AgScP₂O₇ (space group No. 14), evaluated at temperature T = 300 K
functional: r²SCAN
frequency at 50% cumulative lattice thermal conductivity: 156 1/cm
frequency at 90% cumulative lattice thermal conductivity: 477 1/cm

K2LiAlH6 (space group R-3m), interstitial Al
functional: HSE
(3+/+) defect level above the top of the valence band: 2.26 eV
(3+/+) defect level below the bottom of the conduction band: 1.43 eV
donor ionization energy (+/0): 0.55 eV

Fe₅AlSi₄ (space group No. 123)
functional: r²SCAN
ħω of the lowest plasmon: 23.95 eV
width of the hyperbolic frequency range: 0.00 eV

I41md NbAs(001) on Fm-3m LiF(100)
functional: r2SCAN+rVV10
remark: this method failed a lab check: work of separation
work of separation (WoS): 0.28 J/m^2

Ti₅PtSb₃ (space group No. 193)
functional: r²SCAN
main component Vzz of the EFG tensor at Pt: -14.0 ×10²¹ V/m²
EFG asymmetry (Pt): 0.00

RbTmO₂ (space group No. 166), point defect Rbᵢ, in the growth environment that most promotes this defect
functional: r2SCAN with HSE06 band edges
E_form (EF at midgap): 4.14 eV

Cr2Pd6Pt (space group Fmmm)
functional: r2SCAN + SOC
magnetic anisotropy constant K: 1.03 MJ/m³
MCA energy: 0.43 meV per magnetic atom

Na₃Ag₃W₂O₆F₆ (space group No. 148), point defect Ni_W, host decomposition products as atomic reservoirs
functional: r2SCAN with HSE06 band edges
energy of formation for net charge -4 with the electron chemical potential at the VBM: 13.66 eV

Cd₂Fe₃O₈ (space group No. 5)
functional: r2SCAN + SOC
magnetic anisotropy constant K: 1.20 MJ/m³
MCA energy: 0.38 meV per magnetic atom

apatite-type Sr₅(PO₄)₃Cl, evaluated at temperature T = 300 K
functional: r²SCAN
LTC along the c-axis: 1.5 W m-1 K-1

Cmcm HfSi2(010) on Cmcm KCuO2(010)
functional: r2SCAN+rVV10
interfacial dipole: 2.21 eV

CuAuAl (space group No. 40)
functional: r²SCAN
magnitude of the Au quadrupole coupling constant: 258 MHz
highest Au NQR frequency: 129 MHz

lambda-LaBO₃, mobile electrons
functional: HSE06 + SOC
maximum power factor per unit relaxation time (PF/τ) at room temperature: 17 ×10¹⁰ W/(m K² s)

NbAuAl (space group No. 107), 197Au Mössbauer spectrum
functional: r²SCAN
electric quadrupole splitting at the gold nucleus: -0.82 mm/s
main component Vzz of the EFG tensor at Au: -7.75 ×10²¹ V/m²
EFG asymmetry (Au): 0.00

BaHgPdF₆ (space group No. 5)
functional: r²SCAN
magnitude of the Hg quadrupole coupling constant: 321 MHz
highest Hg NQR frequency: 162 MHz

Sr2AuGe2Si (space group Fmmm), 197Au Mössbauer spectrum
functional: r²SCAN
electric quadrupole splitting at the gold nucleus: 3.47 mm/s
main component Vzz of the EFG tensor at Au: 32.3 ×10²¹ V/m²
EFG asymmetry (Au): 0.28

Ca₆ON₂F₃ (space group No. 12)
functional: r²SCAN
conduction-band effective mass: 1.10 m_0

Pr₂Ti₂O₅S₂ (space group No. 139)
functional: HSE
undoped Seebeck coefficient α at 900 K (scattering rate ∝ DOS): -38 μV K⁻¹

La8In2Ga (space group Immm)
functional: r²SCAN
main component Vzz of the EFG tensor at In: -5.61 ×10²¹ V/m²
EFG asymmetry (In): 0.01
magnitude of the In quadrupole coupling constant: 105 MHz
highest In NQR frequency: 17.4 MHz
main component Vzz of the EFG tensor at Ga: -5.36 ×10²¹ V/m²
EFG asymmetry (Ga): 0.69

amorphous LaAlO3, Se on Al's site
functional: HSE
remark: this method failed its lab check; a learned potential made the glass
CTL standard deviation across sites, (+1/0), relative to E_VBM: 0.41 eV

CsAuSe₄ (space group No. 63)
functional: r2SCAN+rVV10
main component Vzz of the EFG tensor at Au: 38.2 ×10²¹ V/m²
EFG asymmetry (Au): 0.00

YMnCuSi₂ (space group No. 119)
functional: r2SCAN + SOC
local orbital moment on Mn for spin quantisation along the c axis: 0.009 μB
manganese orbital moment m_orb for S ∥ a: 0.015 μB

YMnAl₄ (space group No. 51)
functional: r2SCAN + SOC
local orbital moment on Y for spin quantisation along the c axis: -0.006 μB
local orbital moment on Mn for spin quantisation along the c axis: 0.024 μB
yttrium orbital moment m_orb for S ∥ a: -0.006 μB
manganese orbital moment m_orb for S ∥ a: 0.022 μB

Ca₃RuC₄ (space group No. 12)
functional: r²SCAN
daylight transmission at 10 nm thickness: 41 %